Simulation summary

Crystal	Symmetry	System	Functional	Remark	Result
K₂TeI₄	I4/mmm	-	rSCAN	-	ΔE_f -1.13 eV atom⁻¹
CdSiF₆	R-3	-	r²SCAN	-	mass density 4.298 g cm⁻³; mean distance to the closest neighbouring atom 1.761 Å; a-axis lattice constant 4.999 Å; cell length c 13.63 Å; average distance from the Cd site to its 6 nearest neighbors 2.235 Å
SnSiO₄	Pmmm	-	r2SCAN+D3(BJ)-ATM	-	ΔE_f -2.16 eV atom⁻¹
ZrPd₄Pt₄	Cm	-	r²SCAN	-	density of states within about 0.4 eV of the Fermi energy 0.833 states/eV per atom; highest Gamma-point phonon wavenumber of the calculated cell 199.2 cm⁻¹; ΔE_mix vs. I4/mmm ZrPt₈ and I4/mmm ZrPd₈ -23.50 meV per atom
Fe₂Pt	Fd-3m	-	HSE	doubtful; without LO-TO splitting	highest-frequency Γ mode without LO–TO splitting 449 cm⁻¹
Ti₂Pd₂GeSi	R3m	+1.2% biaxial strain in the (0001) plane	r²SCAN	-	calculated E_g 0.69 eV
NaLi5H4At2	C222	-	OFR2	-	calculated minimum vertical band gap 3.374 eV
Sc3CoAl3Ge2	P-62m	-	SCAN+rVV10	-	V/N 16.6 Å³/atom